Relaxed structures from a DFT study of these cases:
- B on Si's site with added H near the interface of SiO2 on Si(001) (model 2)
- B on Si's site near the interface of SiO2 on Si(001) (model 2)

They can include metastable forms and reference structures, such as a clean host or a free molecule. Learned potentials proposed many of the starting structures, and made any amorphous part.

A periodic cell (BH6O84Si166, net moment 1 μB), relaxed in HSE06:
257
Lattice="12.1738 0 0 0 12.1738 0 0.0833 -0.0539 29.9199" pbc="T T T"
H 12.06 8.163 0.085
Si 9.01 6.937 0.238
Si 7.007 10.743 0.56
Si 4.068 5.246 0.687
O 7.799 7.921 0.698
Si 0.897 0.41 0.851
O 8.556 5.568 0.968
Si 10.014 3.011 1.127
O 3.838 6.792 1.097
Si 11.103 7.748 1.122
H 3.489 1.224 1.178
O 2.007 11.43 1.18
Si 4.878 1.748 1.252
Si 12.147 4.099 1.252
Si 10.878 11.642 1.301
O 2.94 9.097 1.916
Si 7.274 8.843 1.966
Si 6.118 0.044 2.236
Si 1.089 2.339 2.324
Si 8.694 4.591 2.272
Si 4.706 3.755 2.387
Si 3.498 7.65 2.44
Si 9.881 1.149 2.512
Si 12.002 6.069 2.495
Si 10.949 9.649 2.496
Si 2.473 10.562 2.482
Si 5.545 8.007 3.53
Si 6.696 4.271 3.566
Si 8.985 9.192 3.648
Si 4.319 11.494 3.634
Si 7.889 0.662 3.663
Si 2.919 3.007 3.693
Si 1.747 6.679 3.725
Si 11.604 1.819 3.9
Si 10.228 5.465 3.856
Si 0.591 10.224 3.852
Si 6.086 6.131 4.917
Si 3.637 1.163 4.986
Si 7.263 2.475 5.018
Si 4.895 9.715 5.038
Si 8.446 10.997 5.043
Si 2.347 4.839 5.063
Si 9.592 7.359 5.072
Si 12.174 12.108 5.149
Si 10.927 3.659 5.183
Si 1.175 8.432 5.188
Si 4.243 5.483 6.319
Si 1.85 0.569 6.427
Si 5.436 1.826 6.37
Si 9.066 3.038 6.449
Si 7.808 6.711 6.428
Si 3.054 9.1 6.417
Si 6.658 10.36 6.426
Si 10.286 11.548 6.428
Si 0.574 4.278 6.502
Si 11.453 7.901 6.456
Si 4.829 3.662 7.724
Si 6.037 0.003 7.759
Si 9.689 1.201 7.787
Si 1.207 2.403 7.779
Si 8.453 4.88 7.78
Si 12.099 6.1 7.828
Si 3.63 7.278 7.75
Si 7.238 8.539 7.793
Si 10.893 9.742 7.807
Si 2.429 10.925 7.785
Si 7.858 0.585 9.121
Si 11.544 1.789 9.129
Si 3.018 3.047 9.126
Si 6.631 4.252 9.129
Si 1.786 6.731 9.128
Si 5.406 7.929 9.137
Si 0.574 10.36 9.138
Si 4.226 11.572 9.139
Si 10.273 5.473 9.161
Si 9.067 9.132 9.156
Si 12.161 -0.01 10.543
Si 3.608 1.209 10.503
Si 7.209 2.387 10.466
Si 10.907 3.615 10.461
Si 2.392 4.89 10.458
Si 6.043 6.11 10.463
Si 9.698 7.322 10.51
Si 1.173 8.55 10.513
Si 4.804 9.75 10.511
Si 8.486 10.965 10.513
Si 9.062 2.943 11.764
Si 0.553 4.279 11.794
Si 4.22 5.501 11.816
Si 7.849 6.738 11.828
Si 6.629 10.395 11.833
Si 1.821 0.612 11.921
Si 5.401 1.808 11.887
Si 11.518 7.95 11.88
Si 2.965 9.195 11.895
Si 10.331 11.529 11.894
Si 8.416 4.793 13.007
Si 9.687 1.179 13.215
Si 1.248 2.521 13.177
Si 4.799 3.679 13.187
Si 12.098 6.082 13.168
Si 3.597 7.318 13.162
Si 7.286 8.615 13.174
Si 10.937 9.734 13.333
Si 5.982 12.148 13.271
Si 2.391 10.964 13.37
Si 11.575 1.889 14.445
Si 10.168 5.392 14.36
Si 6.676 4.244 14.468
Si 1.785 6.606 14.519
Si 5.432 8.001 14.46
Si 7.841 0.548 14.575
Si 2.962 3.312 14.621
Si 9.052 9.19 14.659
Si 0.566 10.357 14.782
Si 4.223 11.557 14.774
B 2.521 5.047 15.629
Si 6.204 6.179 15.692
Si 9.19 7.06 15.682
Si 7.405 2.466 15.836
Si 11.025 3.735 15.794
Si 3.633 1.413 15.916
Si 12.156 0.209 15.963
Si 1.216 8.373 16.009
Si 4.878 9.593 16.126
Si 8.48 11.019 16.113
O 7.705 6.647 16.309
Si 0.738 4.84 16.759
Si 3.994 5.961 16.776
O 10.311 7.1 16.859
Si 9.394 2.628 17.147
Si 10.123 0.288 17.172
Si 5.555 2.009 17.176
Si 1.746 1.116 17.284
Si 11.897 7.007 17.259
Si 3.249 8.209 17.262
Si 6.806 9.979 17.528
O 5.333 3.371 18.031
O 5.955 0.854 18.239
H 2.108 0.109 18.309
Si 1.442 3.269 18.367
O 9.138 3.331 18.624
Si 4.28 4.481 18.553
O 10.678 9.937 18.673
O 11.724 7.462 18.822
O 3.045 8.419 18.887
O 2.9 3.716 18.95
Si 5.993 11.603 18.987
Si 10.678 11.482 19.198
Si 7.523 8.458 19.344
O 9.094 7.981 19.37
Si 10.63 8.504 19.426
O 6.501 7.19 19.514
O 0.435 3.244 19.638
O 4.514 11.301 19.576
O 12.139 11.839 19.821
O 4.926 5.097 19.894
Si 8.971 3.085 20.215
O 6.957 11.664 20.284
O 9.591 11.701 20.384
O 8.099 1.76 20.452
Si 3.029 8.288 20.503
Si 5.53 6.42 20.576
H 7.335 9.275 20.558
O 2.405 0.045 20.787
Si 8.231 0.223 20.928
O 10.396 2.791 20.893
O 11.214 8.81 20.901
O 8.281 4.338 20.972
O 4.273 7.36 20.986
O 1.591 7.77 21.033
Si 3.682 11.243 20.954
Si 0.831 0.059 21.134
Si 11.983 2.906 21.08
O 3.2 9.732 21.183
O 0.411 1.526 21.631
Si 0.148 7.983 21.743
O 6.389 5.92 21.86
O 11.65 6.53 21.913
O 0.103 4.009 22.197
O 4.575 11.654 22.227
Si 7.375 4.7 22.273
O 0.606 11.201 22.329
H 8.201 0.105 22.386
O 6.582 3.356 22.718
Si 11.977 5.375 22.972
O 0.26 8.773 23.156
O 8.257 5.146 23.56
Si 0.071 10.329 23.555
O 4.982 1.535 23.727
Si 4.62 -0.028 23.758
O 1.123 5.826 23.761
O 10.702 10.754 23.807
Si 6.106 2.617 24.076
O 10.8 5.291 24.055
O 3.178 11.915 24.445
Si 9.412 4.766 24.634
O 5.731 11.372 24.62
O 7.328 1.859 24.835
O 9.56 3.16 24.786
O 8.211 10.602 24.803
O 0.951 10.613 24.888
O 5.456 3.728 25.038
O 3.211 5.214 25.023
O 5.588 6.337 24.954
O 6.317 8.857 24.978
Si 9.723 11.084 25.047
Si 1.632 5.409 25.217
O 9.64 0.523 25.258
Si 6.728 10.367 25.367
Si 8.82 1.903 25.47
Si 4.723 5.076 25.484
Si 2.383 11.024 25.52
O 0.951 3.986 25.633
Si 6.01 7.579 25.894
O 3.256 9.723 25.919
O 9.143 5.455 26.08
O 1.271 6.612 26.243
O 10.313 10.182 26.247
O 2.882 2.485 26.587
Si 1.346 2.926 26.797
O 7.319 7.218 26.767
O 0.426 1.569 26.859
O 4.798 7.892 26.912
O 2.154 11.804 26.915
O 6.651 10.534 26.995
O 8.732 2.206 27.052
O 4.725 5.127 27.1
H 3.585 2.635 27.223
Si 8.233 6.003 27.3
Si 3.697 8.992 27.301
O 12.005 8.505 27.528
Si 1.072 7.431 27.624
Si 11.124 9.881 27.596
Si 0.89 0.245 27.702
O 7.276 4.784 27.794
O 12.012 11.208 27.873
O 2.404 8.293 27.966
O 5.389 2.898 28.114
O 1.103 3.71 28.172
Si 5.736 4.488 28.164
O 5.466 0.274 28.296
O 4.412 10.024 28.336
Si 5.814 10.853 28.373
O 9.269 0.158 28.544
Si 8.837 1.716 28.569
O 9.1 6.571 28.552
O 0.885 6.289 28.774
O 9.999 9.799 28.784
Si 5.822 1.653 29.069
O 1.238 0.747 29.205
O 7.413 1.794 29.321
Si 1.264 4.795 29.333
O 9.816 2.659 29.44
O 5.431 5.122 29.609
Si 9.377 11.092 29.615
O 2.826 4.724 29.805

A periodic cell (H6O84Si167), relaxed in r2SCAN:
257
Lattice="12.1738 0 0 0 12.1738 0 0.0833 -0.0539 29.9199" pbc="T T T"
H 12.094 8.191 0.056
Si 9.041 6.965 0.21
Si 7.008 10.761 0.536
Si 4.069 5.252 0.664
O 7.821 7.95 0.655
Si 0.905 0.425 0.815
O 8.569 5.592 0.928
H 3.494 1.242 1.109
Si 10.027 3.024 1.089
O 3.805 6.801 1.05
Si 11.133 7.771 1.091
O 2.012 11.435 1.136
Si 4.879 1.769 1.215
Si 12.163 4.111 1.221
Si 10.881 11.66 1.258
Si 7.282 8.855 1.933
O 2.945 9.11 1.878
Si 6.115 0.063 2.207
Si 8.698 4.605 2.229
Si 1.097 2.348 2.297
Si 4.702 3.767 2.367
Si 3.497 7.658 2.406
Si 2.477 10.575 2.448
Si 9.883 1.165 2.476
Si 12.017 6.082 2.463
Si 10.958 9.67 2.462
Si 6.702 4.286 3.531
Si 5.547 8.009 3.493
Si 7.892 0.677 3.631
Si 8.994 9.203 3.615
Si 4.317 11.507 3.606
Si 2.921 3.017 3.676
Si 1.755 6.69 3.703
Si 10.234 5.474 3.819
Si 0.599 10.238 3.823
Si 11.607 1.827 3.87
Si 6.088 6.14 4.891
Si 3.639 1.173 4.968
Si 7.27 2.492 4.986
Si 2.351 4.851 5.046
Si 9.597 7.366 5.04
Si 4.896 9.722 5.004
Si 8.45 11.009 5.011
Si 12.18 12.121 5.122
Si 10.931 3.67 5.154
Si 1.178 8.445 5.163
Si 5.446 1.842 6.343
Si 4.248 5.493 6.303
Si 1.851 0.579 6.408
Si 9.071 3.05 6.423
Si 7.814 6.721 6.402
Si 11.456 7.906 6.428
Si 3.058 9.109 6.393
Si 6.659 10.371 6.393
Si 10.291 11.558 6.397
Si 0.576 4.286 6.48
Si 6.049 0.021 7.727
Si 4.835 3.67 7.709
Si 3.633 7.289 7.734
Si 9.697 1.21 7.76
Si 1.208 2.412 7.763
Si 8.456 4.889 7.76
Si 12.098 6.106 7.809
Si 7.236 8.551 7.765
Si 10.889 9.748 7.776
Si 2.433 10.935 7.762
Si 7.874 0.591 9.098
Si 11.546 1.796 9.117
Si 3.02 3.051 9.112
Si 6.639 4.262 9.115
Si 10.276 5.48 9.148
Si 1.787 6.737 9.111
Si 5.414 7.939 9.119
Si 9.064 9.145 9.127
Si 0.571 10.357 9.106
Si 4.238 11.591 9.105
Si 7.231 2.391 10.446
Si 2.393 4.895 10.443
Si 12.154 -0.02 10.515
Si 3.611 1.211 10.489
Si 10.905 3.621 10.458
Si 6.043 6.117 10.455
Si 9.681 7.337 10.483
Si 1.172 8.56 10.493
Si 4.814 9.781 10.474
Si 8.491 10.974 10.5
Si 9.065 2.956 11.777
Si 0.561 4.283 11.787
Si 4.22 5.507 11.803
Si 7.853 6.745 11.823
Si 11.497 7.965 11.849
Si 2.985 9.219 11.848
Si 6.636 10.4 11.821
Si 1.812 0.58 11.893
Si 5.428 1.8 11.856
Si 10.332 11.537 11.892
Si 8.419 4.81 13.028
Si 1.208 2.475 13.138
Si 12.064 6.1 13.133
Si 3.609 7.366 13.112
Si 9.682 1.183 13.227
Si 4.837 3.67 13.151
Si 7.277 8.622 13.174
Si 10.936 9.738 13.334
Si 5.988 12.147 13.267
Si 2.386 10.948 13.372
Si 10.177 5.405 14.389
Si 1.749 6.778 14.391
Si 11.566 1.885 14.477
Si 3.034 3.072 14.504
Si 6.679 4.252 14.486
Si 5.438 7.986 14.463
Si 7.831 0.545 14.595
Si 9.048 9.2 14.656
Si 0.557 10.354 14.81
Si 4.233 11.514 14.773
Si 2.47 5.014 15.697
Si 6.223 6.191 15.722
Si 9.202 7.086 15.698
Si 10.945 3.708 15.832
Si 7.371 2.466 15.855
Si 12.134 0.202 16.001
Si 3.636 1.319 15.963
Si 1.202 8.364 16.058
Si 4.884 9.577 16.129
Si 8.467 11.008 16.138
O 7.724 6.661 16.331
O 10.282 7.154 16.914
Si 0.522 4.763 17.025
Si 4.182 6.046 16.999
Si 10.093 0.278 17.217
Si 5.544 1.989 17.205
Si 9.338 2.607 17.187
Si 1.735 1.078 17.329
Si 11.856 7.013 17.341
Si 3.254 8.25 17.319
Si 6.792 9.949 17.552
O 5.277 3.316 18.107
O 6.017 0.833 18.242
H 2.09 0.037 18.325
Si 1.406 3.189 18.506
O 9.129 3.325 18.669
Si 4.277 4.45 18.681
O 10.588 9.932 18.761
O 11.696 7.495 18.895
O 3.014 8.52 18.93
O 2.857 3.737 19.029
Si 5.986 11.586 19.004
Si 10.636 11.487 19.256
O 9.043 7.935 19.433
Si 7.468 8.407 19.365
O 6.451 7.123 19.507
Si 10.567 8.496 19.507
O 4.482 11.362 19.577
O 0.496 2.985 19.826
O 12.119 11.81 19.854
O 4.934 4.997 20.052
Si 8.938 3.079 20.261
O 6.947 11.632 20.307
O 8.03 1.771 20.485
Si 3.022 8.335 20.545
O 9.578 11.746 20.465
Si 5.506 6.393 20.627
H 7.239 9.211 20.584
O 2.367 0.061 20.839
Si 8.185 0.236 20.974
O 10.35 2.753 20.962
O 8.265 4.356 20.996
O 4.234 7.339 20.983
O 11.139 8.771 20.994
Si 3.679 11.29 20.976
O 1.573 7.846 21.069
Si 0.792 -0.029 21.199
Si 11.931 2.76 21.232
O 3.269 9.76 21.246
O 0.254 1.351 21.837
O 11.707 6.431 21.849
Si 0.117 7.937 21.78
O 6.4 5.973 21.917
O 4.599 11.751 22.216
O 0.081 3.893 22.312
Si 7.369 4.727 22.305
O 0.654 10.988 22.292
H 8.128 0.131 22.433
O 6.56 3.386 22.738
Si 12 5.328 22.977
O 0.183 8.65 23.243
O 8.266 5.16 23.586
Si 12.234 10.234 23.575
O 1.161 5.806 23.729
Si 4.609 0.012 23.767
O 4.953 1.581 23.794
O 10.711 10.751 23.784
Si 6.119 2.635 24.105
O 10.819 5.334 24.063
O 3.15 11.906 24.408
Si 9.44 4.772 24.637
O 5.718 11.399 24.623
O 7.358 1.847 24.805
O 9.598 3.161 24.752
O 8.211 10.637 24.774
O 5.603 6.359 24.95
O 0.948 10.558 24.896
O 3.247 5.191 25.004
O 6.323 8.881 24.954
Si 9.731 11.09 25.026
O 5.528 3.75 25.104
O 9.678 0.529 25.248
Si 1.667 5.402 25.194
Si 6.731 10.392 25.35
Si 8.85 1.909 25.444
Si 4.753 5.095 25.499
Si 2.388 11.001 25.501
O 0.973 3.98 25.601
Si 6.039 7.604 25.882
O 3.291 9.714 25.886
O 9.182 5.441 26.091
O 1.31 6.614 26.213
O 10.312 10.169 26.219
O 2.905 2.482 26.583
O 7.365 7.242 26.73
O 0.444 1.558 26.807
Si 1.361 2.919 26.77
O 4.844 7.915 26.925
O 2.169 11.783 26.897
O 8.744 2.233 27.022
O 6.669 10.544 26.981
O 4.729 5.174 27.116
H 3.605 2.664 27.22
Si 8.264 6.023 27.287
Si 3.72 9.005 27.287
O 12.019 8.501 27.493
Si 1.095 7.433 27.596
Si 11.13 9.874 27.569
Si 0.9 0.24 27.669
O 7.295 4.816 27.791
O 12.013 11.209 27.844
O 2.423 8.304 27.946
O 5.412 2.928 28.087
O 1.089 3.703 28.142
Si 5.755 4.52 28.163
O 5.489 0.303 28.256
O 4.41 10.062 28.315
Si 5.823 10.877 28.353
O 9.268 0.159 28.49
Si 8.854 1.726 28.535
O 9.142 6.602 28.524
O 0.906 6.289 28.744
O 10.002 9.795 28.757
Si 5.842 1.68 29.042
O 1.248 0.763 29.167
O 7.436 1.82 29.302
Si 1.281 4.79 29.299
O 9.852 2.66 29.397
O 5.461 5.14 29.618
Si 9.379 11.099 29.577
O 2.856 4.705 29.739

A periodic cell (BH7O84Si166, charge -2), relaxed in r2SCAN:
258
Lattice="12.1738 0 0 0 12.1738 0 0.0833 -0.0539 29.9199" pbc="T T T"
H 12.112 8.173 0.053
Si 9.062 6.933 0.203
Si 7.027 10.737 0.543
Si 4.108 5.245 0.669
O 7.848 7.92 0.659
Si 0.934 0.403 0.824
O 8.604 5.558 0.922
H 3.526 1.227 1.117
Si 10.059 3.001 1.101
O 3.874 6.798 1.058
Si 11.159 7.745 1.093
O 2.045 11.416 1.142
Si 4.912 1.752 1.225
Si 0.022 4.089 1.227
Si 10.909 11.634 1.264
Si 7.319 8.829 1.945
O 2.989 9.098 1.881
Si 6.147 0.044 2.219
Si 8.736 4.586 2.242
Si 1.136 2.329 2.305
Si 4.742 3.755 2.37
Si 3.544 7.649 2.419
Si 9.924 1.142 2.489
Si 12.057 6.063 2.469
Si 10.993 9.646 2.472
Si 2.513 10.56 2.46
Si 6.742 4.267 3.544
Si 5.59 7.998 3.514
Si 7.932 0.652 3.644
Si 9.032 9.18 3.63
Si 4.352 11.492 3.624
Si 2.963 3.003 3.686
Si 1.801 6.677 3.71
Si 10.276 5.456 3.83
Si 0.637 10.22 3.837
Si 11.65 1.807 3.886
Si 6.134 6.123 4.905
Si 3.683 1.162 4.986
Si 7.311 2.468 5.001
Si 4.944 9.713 5.029
Si 8.494 10.987 5.031
Si 2.398 4.839 5.057
Si 9.644 7.345 5.061
Si 0.051 12.103 5.148
Si 10.975 3.651 5.17
Si 1.228 8.43 5.181
Si 4.299 5.477 6.32
Si 1.903 0.562 6.434
Si 5.492 1.82 6.368
Si 9.114 3.027 6.439
Si 7.858 6.698 6.419
Si 3.111 9.095 6.42
Si 6.708 10.358 6.425
Si 10.334 11.537 6.425
Si 0.625 4.271 6.494
Si 11.509 7.887 6.451
Si 4.896 3.656 7.728
Si 6.094 0.004 7.771
Si 9.729 1.19 7.788
Si 1.262 2.404 7.783
Si 8.503 4.867 7.78
Si 12.156 6.088 7.834
Si 3.692 7.271 7.76
Si 7.284 8.527 7.785
Si 10.949 9.729 7.805
Si 2.501 10.924 7.799
Si 11.588 1.785 9.121
Si 3.087 3.036 9.128
Si 1.852 6.709 9.139
Si 9.114 9.118 9.142
Si 0.642 10.335 9.136
Si 7.906 0.592 9.155
Si 6.694 4.248 9.151
Si 10.325 5.46 9.162
Si 5.474 7.913 9.157
Si 4.301 11.561 9.176
Si 0.042 -0.02 10.514
Si 3.688 1.218 10.53
Si 7.267 2.4 10.525
Si 10.941 3.599 10.473
Si 2.48 4.87 10.472
Si 6.112 6.099 10.502
Si 9.736 7.314 10.503
Si 1.261 8.536 10.527
Si 4.873 9.729 10.549
Si 8.516 10.937 10.515
Si 9.113 2.985 11.845
Si 0.623 4.236 11.764
Si 11.57 7.937 11.843
Si 10.373 11.527 11.848
Si 1.873 0.585 11.899
Si 4.301 5.484 11.86
Si 7.928 6.733 11.875
Si 6.704 10.34 11.899
Si 5.457 1.839 11.965
Si 3.063 9.124 11.95
Si 8.486 4.841 13.142
Si 12.201 6.069 13.09
Si 9.717 1.141 13.208
Si 1.285 2.471 13.164
Si 4.902 3.725 13.312
Si 3.744 7.28 13.265
Si 7.354 8.564 13.288
Si 11.012 9.752 13.271
Si 2.455 10.948 13.348
Si 6.027 12.122 13.285
Si 11.604 1.815 14.436
Si 10.356 5.425 14.391
Si 1.847 6.519 14.473
Si 7.872 0.53 14.598
Si 2.969 3.277 14.623
Si 6.743 4.429 14.651
Si 5.628 7.774 14.653
Si 9.211 9.193 14.668
Si 0.616 10.34 14.729
Si 4.265 11.505 14.781
B 2.221 4.9 15.622
H 4.718 5.717 15.731
Si 7.375 2.477 15.813
Si 10.957 3.611 15.771
Si 9.701 7.177 15.794
Si 3.626 1.354 15.916
Si 1.234 8.347 15.898
Si 12.158 0.139 15.978
Si 4.896 9.497 16.101
Si 8.511 10.985 16.137
Si 6.659 6.258 16.293
O 8.287 6.718 16.502
Si 0.685 4.481 16.788
Si 3.63 5.786 16.771
Si 9.322 2.619 17.14
Si 11.671 7.3 17.105
Si 10.107 0.303 17.204
Si 5.54 1.996 17.153
Si 3.214 8.137 17.209
Si 1.793 0.885 17.317
Si 6.771 9.94 17.524
O 0.09 5.843 17.55
O 5.293 3.329 18.055
O 6.005 0.85 18.213
H 2.157 11.91 18.188
Si 1.436 2.995 18.414
O 11.422 8.02 18.548
O 9.134 3.375 18.622
Si 4.177 4.391 18.559
O 3.014 8.38 18.846
O 2.864 3.528 19.035
Si 6.022 11.606 18.966
O 9.981 10.15 19.073
Si 10.507 11.658 19.341
O 8.89 7.85 19.42
Si 7.348 8.437 19.358
Si 10.302 8.638 19.501
O 6.297 7.212 19.597
O 4.531 11.362 19.584
O 0.389 2.962 19.678
O 12.068 11.683 19.848
O 4.795 5.05 19.91
Si 8.893 3.21 20.208
O 7.03 11.715 20.244
O 7.895 1.974 20.48
Si 2.928 8.291 20.451
O 9.639 0.029 20.609
Si 5.349 6.381 20.61
H 7.205 9.284 20.566
O 2.339 0.056 20.786
O 1.438 7.864 20.931
Si 3.639 11.259 20.914
Si 8.12 0.457 20.983
O 10.289 2.901 20.966
O 8.218 4.492 20.95
O 4.068 7.29 21.042
O 10.999 8.724 20.958
Si 0.76 -0.036 21.144
Si 11.887 2.787 21.115
O 3.168 9.739 21.118
O 0.186 1.361 21.714
Si 12.195 7.931 21.698
O 11.653 6.415 21.817
O 6.213 5.894 21.913
O 0.143 3.892 22.206
O 4.531 11.653 22.207
Si 7.305 4.751 22.269
O 0.658 11.048 22.317
H 7.956 0.339 22.438
O 6.61 3.351 22.74
Si 11.983 5.291 22.909
O 0.141 8.659 23.158
Si 12.225 10.229 23.544
O 8.206 5.214 23.553
Si 4.583 -0.031 23.732
O 4.953 1.535 23.718
O 1.111 5.789 23.713
O 10.704 10.745 23.785
O 10.788 5.244 23.985
Si 6.095 2.602 24.076
O 3.135 11.9 24.416
Si 9.384 4.77 24.576
O 5.695 11.368 24.604
O 9.489 3.155 24.708
O 8.195 10.614 24.76
O 7.284 1.815 24.867
O 6.307 8.856 24.949
O 0.945 10.499 24.882
O 5.449 3.717 25.044
O 3.212 5.217 24.998
O 5.598 6.329 24.954
Si 9.712 11.082 25.014
O 9.637 0.522 25.234
Si 1.627 5.4 25.174
Si 6.713 10.371 25.333
Si 8.8 1.896 25.442
Si 4.72 5.073 25.477
Si 2.374 10.972 25.487
O 0.957 3.973 25.606
Si 6.03 7.58 25.878
O 3.295 9.697 25.879
O 9.174 5.449 26.042
O 1.267 6.615 26.192
O 10.29 10.17 26.219
O 2.912 2.466 26.53
O 7.359 7.233 26.73
O 0.451 1.552 26.819
Si 1.375 2.909 26.761
O 4.833 7.887 26.922
O 2.151 11.752 26.886
O 8.773 2.226 27.024
O 6.66 10.526 26.966
O 4.71 5.127 27.096
H 3.618 2.619 27.168
Si 8.264 6.004 27.26
Si 3.718 8.987 27.281
O 12.006 8.496 27.488
Si 1.079 7.422 27.585
Si 11.117 9.869 27.563
Si 0.899 0.224 27.671
O 7.288 4.791 27.739
O 12 11.203 27.838
O 2.412 8.29 27.93
O 5.418 2.896 28.076
O 1.153 3.686 28.144
Si 5.753 4.49 28.138
O 5.502 0.279 28.264
O 4.414 10.04 28.31
Si 5.833 10.852 28.354
O 9.282 0.147 28.499
Si 8.874 1.716 28.539
O 9.139 6.564 28.511
O 0.907 6.268 28.726
O 9.998 9.782 28.756
Si 5.856 1.659 29.046
O 1.268 0.732 29.167
O 7.45 1.815 29.291
Si 1.304 4.78 29.304
O 9.871 2.645 29.405
O 5.479 5.121 29.59
Si 9.39 11.088 29.59
O 2.876 4.728 29.754
